Relaxed structures from a DFT study of O on As's site at the B core of the 90° Shockley partial in BAs (F-43m)

They can include metastable forms and reference structures, such as a clean host or a free molecule. Learned potentials proposed many of the starting structures, and made any amorphous part.

The defect in the dipole's cell (As287B288O, net moment 1 μB), relaxed in r2SCAN:
576
Lattice="16.5858 -16.6472 0.0114 18.557 16.6472 -0.0169 0 0 13.5337" pbc="T T T"
As 17.337 -14.203 0.029
B 19.245 -13.489 0.031
As 13.289 -11.45 0.022
As 19.155 -11.418 0.02
B 15.24 -10.741 0.023
B 21.068 -10.69 0.016
As 9.283 -8.693 0.024
As 15.206 -8.66 0.017
As 21.038 -8.641 0.01
B 11.259 -7.984 0.009
B 17.162 -7.965 0.015
As 17.181 -5.889 0.014
As 22.984 -5.916 0.002
B 24.926 -5.268 0.018
B 7.294 -5.171 0.024
B 13.271 -5.185 0.01
B 19.142 -5.197 0.01
As 24.956 -3.227 0.022
As 30.641 -3.21 0.004
As 13.348 -3.099 0.009
As 19.221 -3.124 0.009
As 7.246 -3.028 0.029
B 3.244 -2.42 0.033
B 15.354 -2.416 0.007
B 21.19 -2.442 0.002
As 32.348 -0.374 -0.003
As 15.545 -0.341 0.015
B 1.022 0.359 0.034
B 17.536 0.352 0.002
As 17.777 2.423 0.006
As 29.997 2.365 0.022
As 6.483 2.526 0.031
As 11.992 2.503 0.011
B 25.815 2.999 0.026
B 13.949 3.149 0.002
B 19.771 3.118 0.006
B 31.938 3.121 0.016
As 25.843 5.12 0.014
As 14.052 5.21 0.004
As 19.884 5.195 0.007
B 27.839 5.831 0.009
B 16.003 5.894 0.002
B 21.871 5.877 0.01
As 16.046 7.959 0.004
As 21.91 7.966 0.01
B 12.191 8.644 0.009
B 17.992 8.659 0.004
B 23.887 8.657 0.015
As 12.185 10.683 0.025
As 17.982 10.733 0.004
As 23.877 10.764 0.012
B 14.106 11.385 -0.003
B 19.924 11.437 0.006
As 19.858 13.514 0.007
B 15.946 14.184 -0.001
B 26.886 -2.594 0.083
As 3.041 -0.329 0.069
O 8.445 0.123 0.119
B 7.056 0.443 0.164
B 11.402 0.499 0.218
As 27.08 -0.594 0.296
B 9.607 0.499 0.888
As 29.457 -0.523 1.608
As 9.277 2.557 1.563
B 7.36 5.979 1.644
As 14.415 -14.218 1.715
B 16.339 -13.501 1.718
As 16.241 -11.429 1.713
As 22.036 -11.376 1.701
B 12.258 -10.794 1.714
B 18.174 -10.727 1.71
As 12.241 -8.685 1.709
As 18.139 -8.656 1.706
As 23.932 -8.64 1.677
B 8.291 -7.983 1.718
B 14.214 -7.976 1.711
B 20.078 -7.954 1.703
B 25.876 -7.998 1.693
As 25.876 -5.971 1.702
As 8.298 -5.86 1.718
As 14.234 -5.882 1.711
As 20.095 -5.892 1.701
B 27.805 -5.309 1.744
B 10.296 -5.203 1.686
B 16.214 -5.195 1.706
B 22.043 -5.214 1.695
As 4.271 -3.093 1.725
As 10.359 -3.084 1.68
As 16.292 -3.115 1.708
As 22.109 -3.148 1.696
B 29.702 -2.552 1.701
B 24.061 -2.491 1.707
B 12.396 -2.375 1.687
B 18.278 -2.424 1.7
As 18.454 -0.35 1.694
As 24.207 -0.406 1.679
As 12.618 -0.29 1.714
B 20.449 0.342 1.677
B 33.252 0.345 1.689
B 14.621 0.36 1.698
As 14.867 2.432 1.692
As 20.727 2.41 1.693
As 3.645 2.465 1.714
B 28.874 2.966 1.708
B 16.839 3.122 1.695
B 22.767 3.075 1.694
B 5.51 3.224 1.705
B 11.142 3.285 1.679
As 28.829 5.105 1.701
As 16.952 5.194 1.694
As 22.851 5.164 1.7
As 11.191 5.297 1.685
B 24.856 5.823 1.716
B 13.128 5.93 1.693
B 18.919 5.89 1.696
As 24.877 7.944 1.708
As 13.155 7.97 1.699
As 18.964 7.968 1.696
B 15.087 8.657 1.695
B 20.927 8.665 1.699
As 15.075 10.714 1.695
As 20.919 10.75 1.699
B 16.999 11.422 1.694
B 22.878 11.463 1.704
As 16.93 13.49 1.689
B 18.845 14.203 1.694
As 18.641 16.294 1.697
As 27.802 -3.28 1.775
B 6.234 -2.339 1.76
B 4.008 0.39 1.766
As 26.735 2.298 1.759
As 6.092 -0.236 1.887
B 26.169 0.276 1.881
As 9.761 -0.262 3.016
B 9.383 -2.322 3.329
B 30.313 0.302 3.329
B 8.323 3.305 3.266
As 8.319 5.319 3.322
As 17.337 -14.202 3.41
B 19.242 -13.486 3.412
As 13.288 -11.455 3.404
As 19.153 -11.419 3.402
B 15.24 -10.745 3.402
B 21.068 -10.703 3.397
As 9.282 -8.698 3.409
As 15.207 -8.664 3.4
As 21.037 -8.651 3.393
B 11.255 -7.98 3.402
B 17.162 -7.966 3.397
B 22.969 -7.971 3.376
As 11.272 -5.87 3.402
As 17.182 -5.891 3.395
As 22.975 -5.933 3.385
B 24.917 -5.309 3.387
B 13.258 -5.171 3.405
B 19.141 -5.197 3.392
B 7.309 -5.123 3.414
As 24.932 -3.289 3.391
As 30.648 -3.202 3.4
As 13.315 -3.074 3.413
As 19.22 -3.126 3.389
As 7.302 -2.989 3.416
B 3.215 -2.427 3.406
B 15.335 -2.41 3.402
B 21.183 -2.443 3.386
As 21.338 -0.368 3.373
As 32.32 -0.377 3.365
As 2.997 -0.333 3.413
As 15.507 -0.335 3.418
B 23.292 0.299 3.351
B 1.015 0.359 3.393
B 11.717 0.387 3.405
B 17.526 0.353 3.4
As 17.777 2.424 3.387
As 23.707 2.357 3.412
As 29.983 2.371 3.381
As 12 2.473 3.361
As 6.453 2.574 3.41
B 13.954 3.136 3.383
B 19.774 3.115 3.385
B 31.935 3.114 3.384
As 25.841 5.115 3.432
As 14.052 5.204 3.382
As 19.885 5.194 3.386
B 27.839 5.824 3.4
B 16.003 5.889 3.385
B 21.873 5.876 3.388
B 10.244 5.971 3.372
As 10.252 7.997 3.383
As 16.045 7.955 3.385
As 21.912 7.968 3.389
B 12.195 8.643 3.394
B 17.989 8.656 3.387
B 23.89 8.666 3.394
As 12.192 10.677 3.41
As 17.977 10.728 3.385
As 23.889 10.777 3.393
B 14.108 11.389 3.393
B 19.916 11.43 3.388
As 19.843 13.506 3.384
B 15.951 14.184 3.381
B 26.835 -2.593 3.484
B 25.813 2.995 3.465
B 6.908 0.576 3.719
As 26.552 -0.59 3.751
B 8.544 0.554 4.417
As 24.24 -0.554 4.93
As 9.177 2.524 4.923
As 29.516 -0.41 5.05
B 11.115 3.18 5.05
B 7.362 5.973 5.034
As 14.403 -14.222 5.096
B 16.331 -13.506 5.1
As 16.236 -11.433 5.096
As 22.031 -11.373 5.096
B 12.285 -10.761 5.097
B 18.169 -10.73 5.093
As 12.258 -8.669 5.093
As 18.135 -8.659 5.09
As 23.934 -8.638 5.067
B 8.289 -7.979 5.099
B 14.224 -7.966 5.092
B 20.072 -7.959 5.084
B 25.874 -7.98 5.083
As 8.292 -5.857 5.099
As 14.243 -5.879 5.09
As 20.087 -5.901 5.084
As 25.877 -5.949 5.091
B 27.815 -5.301 5.113
B 16.22 -5.193 5.087
B 22.033 -5.233 5.077
B 10.276 -5.142 5.085
As 27.807 -3.27 5.142
As 22.086 -3.183 5.077
As 4.228 -3.122 5.094
As 16.302 -3.116 5.085
As 10.293 -3.023 5.063
B 24.028 -2.567 5.07
B 29.675 -2.505 5.083
B 6.159 -2.367 5.098
B 12.333 -2.353 5.119
B 18.287 -2.422 5.082
As 18.472 -0.349 5.083
B 20.457 0.347 5.071
B 33.257 0.344 5.061
B 3.844 0.377 5.132
B 14.552 0.369 5.128
As 26.991 2.337 5.15
As 14.869 2.438 5.081
As 20.719 2.416 5.081
As 3.631 2.467 5.097
B 16.844 3.121 5.078
B 22.743 3.093 5.083
B 28.962 3.076 5.095
B 5.508 3.229 5.1
As 11.17 5.239 5.056
As 16.955 5.196 5.078
As 22.843 5.176 5.085
As 28.882 5.163 5.088
B 24.844 5.848 5.099
B 13.116 5.902 5.074
B 18.921 5.887 5.079
As 13.147 7.952 5.081
As 18.962 7.963 5.079
As 24.871 7.955 5.09
B 15.086 8.641 5.077
B 20.922 8.655 5.081
As 15.078 10.696 5.075
As 20.908 10.737 5.08
B 17 11.418 5.077
B 22.86 11.441 5.082
As 16.935 13.49 5.073
B 18.85 14.201 5.078
As 18.655 16.294 5.072
As 5.79 -0.282 5.186
As 12.472 -0.262 5.204
B 27.555 0.297 5.277
As 8.658 -0.269 6.396
B 9.13 -2.33 6.676
As 21.42 -0.374 6.731
B 23.471 0.302 6.705
B 30.429 0.298 6.727
As 23.747 2.368 6.745
B 8.334 3.267 6.65
As 8.318 5.294 6.713
B 10.246 5.953 6.746
As 17.329 -14.204 6.796
B 19.233 -13.488 6.793
As 13.292 -11.45 6.791
As 19.151 -11.416 6.786
B 15.242 -10.741 6.791
B 21.063 -10.686 6.777
As 9.284 -8.689 6.79
As 15.208 -8.66 6.785
As 21.039 -8.635 6.776
B 11.257 -7.972 6.779
B 17.163 -7.964 6.783
B 22.977 -7.954 6.762
As 11.276 -5.864 6.765
As 17.183 -5.887 6.781
As 22.99 -5.906 6.771
B 24.937 -5.252 6.783
B 7.257 -5.175 6.787
B 13.265 -5.178 6.778
B 19.144 -5.195 6.776
As 24.971 -3.201 6.791
As 30.653 -3.221 6.762
As 7.19 -3.082 6.781
As 13.341 -3.09 6.774
As 19.225 -3.122 6.775
B 3.219 -2.428 6.8
B 15.353 -2.414 6.774
B 21.197 -2.443 6.767
As 32.378 -0.376 6.76
As 2.985 -0.337 6.838
As 15.559 -0.34 6.776
B 0.998 0.356 6.81
B 6.734 0.406 6.847
B 17.546 0.352 6.767
As 17.782 2.424 6.772
As 30.004 2.368 6.787
As 6.481 2.501 6.774
As 12.058 2.557 6.775
B 25.825 3.007 6.792
B 19.774 3.117 6.773
B 31.945 3.12 6.784
B 13.993 3.181 6.768
As 25.848 5.125 6.78
As 14.072 5.23 6.769
As 19.883 5.192 6.773
B 27.841 5.836 6.775
B 16.016 5.905 6.77
B 21.869 5.872 6.777
As 10.252 7.984 6.756
As 16.052 7.966 6.771
As 21.904 7.958 6.776
B 12.193 8.64 6.774
B 23.875 8.649 6.781
B 17.994 8.661 6.771
As 12.188 10.677 6.789
As 17.98 10.732 6.771
As 23.86 10.746 6.777
B 14.111 11.376 6.761
B 19.919 11.432 6.774
As 19.845 13.507 6.776
B 15.957 14.179 6.765
B 26.917 -2.581 6.856
B 11.611 0.568 7.021
As 27.225 -0.583 7.125
B 9.966 0.568 7.689
As 29.493 -0.555 8.32
As 9.324 2.545 8.267
As 23.933 -8.642 8.446
B 10.281 -5.128 8.43
As 10.304 -3.005 8.37
B 12.388 -2.352 8.448
B 20.481 0.341 8.441
B 5.494 3.223 8.441
B 11.172 3.31 8.439
B 7.361 5.97 8.409
As 14.415 -14.219 8.487
B 16.34 -13.503 8.49
As 16.241 -11.43 8.482
As 22.031 -11.375 8.456
B 12.259 -10.79 8.481
B 18.174 -10.727 8.479
As 12.241 -8.679 8.473
As 18.14 -8.655 8.473
B 8.292 -7.972 8.482
B 14.215 -7.973 8.477
B 20.079 -7.951 8.469
B 25.876 -7.996 8.459
As 25.876 -5.967 8.469
As 14.235 -5.879 8.474
As 20.097 -5.888 8.468
As 8.294 -5.847 8.47
B 27.811 -5.322 8.508
B 16.216 -5.193 8.473
B 22.047 -5.208 8.463
As 27.81 -3.298 8.547
As 4.249 -3.105 8.494
As 16.297 -3.113 8.471
As 22.116 -3.143 8.464
B 29.711 -2.58 8.461
B 24.071 -2.485 8.478
B 6.199 -2.36 8.503
B 18.285 -2.423 8.466
As 18.474 -0.35 8.458
As 24.243 -0.403 8.455
As 12.727 -0.28 8.506
B 33.251 0.344 8.469
B 3.955 0.382 8.531
B 14.688 0.367 8.481
As 26.741 2.31 8.529
As 14.89 2.442 8.462
As 20.737 2.41 8.458
As 3.63 2.462 8.473
B 28.875 2.974 8.473
B 16.853 3.128 8.465
B 22.777 3.071 8.462
As 28.831 5.111 8.466
As 16.959 5.199 8.463
As 22.855 5.162 8.465
As 11.202 5.314 8.451
B 24.859 5.827 8.483
B 13.14 5.938 8.459
B 18.923 5.892 8.464
As 24.878 7.948 8.472
As 13.159 7.975 8.467
As 18.965 7.968 8.465
B 15.091 8.66 8.463
B 20.925 8.662 8.466
As 15.078 10.715 8.465
As 20.914 10.746 8.468
B 17.001 11.421 8.464
B 22.869 11.455 8.469
As 16.932 13.489 8.462
B 18.846 14.202 8.469
As 18.643 16.293 8.484
As 5.993 -0.26 8.607
B 26.216 0.28 8.653
As 9.864 -0.229 9.709
B 8.332 3.27 10.007
B 22.97 -7.97 10.143
As 11.268 -5.843 10.139
B 9.374 -2.288 10.073
As 21.361 -0.366 10.147
As 32.291 -0.383 10.124
B 23.326 0.295 10.143
B 30.252 0.303 10.099
As 29.97 2.376 10.149
As 12.015 2.486 10.125
As 6.422 2.609 10.15
As 8.334 5.303 10.079
B 10.25 5.973 10.136
As 17.341 -14.203 10.183
B 19.248 -13.488 10.183
As 13.285 -11.456 10.17
As 19.155 -11.42 10.171
B 15.239 -10.746 10.17
B 21.069 -10.705 10.16
As 9.282 -8.692 10.17
As 15.207 -8.664 10.166
As 21.038 -8.651 10.158
B 11.252 -7.965 10.162
B 17.163 -7.967 10.164
As 17.184 -5.891 10.161
As 22.975 -5.93 10.153
B 24.917 -5.303 10.156
B 13.26 -5.165 10.166
B 19.143 -5.196 10.159
B 7.316 -5.116 10.168
As 24.936 -3.281 10.164
As 30.645 -3.204 10.178
As 13.322 -3.07 10.165
As 19.225 -3.124 10.157
As 7.305 -2.977 10.162
B 26.843 -2.593 10.243
B 3.227 -2.424 10.185
B 15.344 -2.408 10.167
B 21.19 -2.439 10.155
As 3.027 -0.33 10.215
As 15.541 -0.334 10.198
B 1.03 0.36 10.186
B 11.785 0.405 10.178
B 17.551 0.354 10.173
As 17.785 2.426 10.158
As 23.714 2.357 10.184
B 25.813 3.001 10.235
B 13.966 3.144 10.151
B 19.78 3.116 10.153
B 31.93 3.111 10.152
As 25.842 5.12 10.198
As 14.058 5.21 10.15
As 19.888 5.195 10.154
B 27.84 5.829 10.166
B 16.008 5.893 10.153
B 21.877 5.877 10.156
As 10.251 7.998 10.15
As 16.047 7.958 10.154
As 21.915 7.97 10.156
B 12.195 8.64 10.163
B 17.992 8.658 10.156
B 23.893 8.67 10.161
As 12.191 10.672 10.181
As 17.98 10.731 10.156
As 23.893 10.784 10.157
B 14.105 11.387 10.163
B 19.92 11.433 10.159
As 19.849 13.509 10.161
B 15.947 14.181 10.15
B 6.859 0.609 10.339
As 26.56 -0.588 10.485
B 8.488 0.807 10.707
As 9.163 2.5 11.721
As 23.938 -8.642 11.829
B 25.875 -7.98 11.85
B 10.28 -5.162 11.846
B 22.031 -5.232 11.845
As 22.088 -3.18 11.847
As 10.336 -2.998 11.8
B 24.028 -2.56 11.845
B 18.289 -2.423 11.849
As 24.254 -0.544 11.763
As 29.476 -0.41 11.838
B 20.458 0.347 11.841
B 33.231 0.343 11.832
As 20.72 2.417 11.849
B 16.842 3.121 11.848
B 11.103 3.166 11.809
As 11.163 5.233 11.823
As 16.954 5.196 11.846
B 13.11 5.895 11.842
B 18.923 5.889 11.846
B 7.371 5.966 11.794
As 18.966 7.967 11.847
B 15.083 8.64 11.845
B 20.929 8.662 11.849
As 15.075 10.698 11.847
As 20.92 10.747 11.848
B 16.997 11.42 11.846
As 16.932 13.493 11.846
B 18.85 14.203 11.849
As 18.647 16.294 11.842
As 14.398 -14.222 11.865
B 16.331 -13.507 11.869
As 16.235 -11.434 11.864
As 22.036 -11.366 11.861
B 12.282 -10.76 11.861
B 18.17 -10.732 11.862
As 12.256 -8.666 11.851
As 18.134 -8.661 11.857
B 8.292 -7.98 11.864
B 14.223 -7.966 11.856
B 20.073 -7.963 11.851
As 25.874 -5.951 11.859
As 8.297 -5.853 11.857
As 14.243 -5.88 11.851
As 20.087 -5.903 11.851
B 27.81 -5.3 11.881
B 16.221 -5.194 11.853
As 27.797 -3.27 11.909
As 4.269 -3.101 11.868
As 16.305 -3.117 11.851
B 29.662 -2.502 11.858
B 12.366 -2.353 11.878
B 6.228 -2.341 11.854
As 18.478 -0.349 11.855
B 3.961 0.387 11.922
B 14.556 0.37 11.9
As 26.981 2.337 11.917
As 14.863 2.436 11.854
As 3.65 2.47 11.869
B 22.742 3.095 11.852
B 28.952 3.076 11.865
B 5.516 3.244 11.873
As 22.844 5.177 11.852
As 28.879 5.163 11.854
B 24.845 5.85 11.867
As 13.143 7.949 11.851
As 24.874 7.959 11.856
B 22.879 11.457 11.85
As 5.987 -0.254 11.994
As 12.462 -0.266 11.98
B 27.517 0.299 12.037
B 8.327 3.283 13.448
B 22.974 -7.961 13.526
As 11.283 -5.877 13.531
B 9.286 -2.735 13.519
As 21.393 -0.369 13.512
B 23.409 0.301 13.485
B 30.397 0.294 13.519
As 23.73 2.363 13.518
As 8.324 5.303 13.479
B 10.248 5.955 13.514
As 10.253 7.985 13.523
